Simulation summary

| formula | theory | remark | result |
|---|---|---|---|
| P-43m Cu3NbSe4(110) on Pnnm PtO2(100) | r2SCAN+rVV10 with HSE06 band edges | this method missed its lab check | valence-band edge of Cu3NbSe4 above that of PtO2 0.69 eV |
| BaSrTi2O6(110) [perovskite (100)]/BaCO3(101) heterointerface | r2SCAN+rVV10 with HSE06 band edges | - | valence-band edge of BaSrTi2O6 above that of BaCO3 0.44 eV; conduction-band edge of BaSrTi2O6 above that of BaCO3 -2.52 eV |
| SnS(100)/GaP(110) heterointerface | r2SCAN+rVV10 with HSE06 band edges | this method missed its lab check | valence-band edge of SnS above that of GaP 0.29 eV |
| P42/n Ag4SiO4(101) on R-3m Bi2Te3(0001) | r2SCAN+rVV10 with HSE06 band edges | - | valence-band edge of Ag4SiO4 above that of Bi2Te3 -0.25 eV; conduction-band edge of Ag4SiO4 above that of Bi2Te3 1.46 eV |
| F-43m SiC(110) on R-3m Bi2Te3(0001) | r2SCAN+rVV10 with HSE06 band edges | - | valence-band edge of SiC above that of Bi2Te3 -0.95 eV; conduction-band edge of SiC above that of Bi2Te3 1.19 eV |
| P21 HfZrO4(001) [ferroelectric hafnia (100)] on I23 Bi12SiO20(100) | r2SCAN+rVV10 with HSE06 band edges | - | valence-band edge of HfZrO4 above that of Bi12SiO20 -1.33 eV; conduction-band edge of HfZrO4 above that of Bi12SiO20 1.17 eV |
| R-3m Bi2GeTe4(0001) on P63/mmc WSe2(0001) | r2SCAN+rVV10 with HSE06 band edges | this method missed its lab check | valence-band edge of Bi2GeTe4 above that of WSe2 -0.04 eV; conduction-band edge of Bi2GeTe4 above that of WSe2 -1.32 eV |
| P-4m2 AlInAs2(001) [zincblende (100)] on I-42d CdGeAs2(100), fit 4 | HSE | not checked against measurements | valence-band edge of AlInAs2 above that of CdGeAs2 -0.23 eV |